Calculated properties

a-SiO2 slab carrying 1.4 free OH per nm² of surface, etch step (*O)SiF3 + H2O(g) → *OH + SiF3(OH)(g) (H2O breaking the last Si-O back bond; once the site has reacted with 2 HF), reacting Si initially has nearest neighbors F at 1.56, 1.57 and 1.58 Å and O at 1.59 Å and loses its bond to the one at 1.59 Å, 1.45 nm² cell / r²SCAN+rVV10 (remark: one patch of a glass that a learned potential made; one site of one small amorphous model; the surface is metastable, as it has a lower form) / r(O–H) (newly formed bond, product): 0.96 Å